GAM gives intermetallic Ca8Co (Fm-3m) (-0.75% [110] uniaxial strain) an elastic strain energy of -0.197 meV atom⁻¹ and a uniaxial stress (tension positive) of -0.243 GPa.

MACE-MPA-0 (machine-learned potential) predicts that silver cobalt tin sulfide (Ag2CoSnS4) (I-4) (-0.5% biaxial strain parallel to (001)) has an elastic strain energy of 0.150 meV atom⁻¹ and a mean in-plane stress (negative in compression) of -0.215 GPa.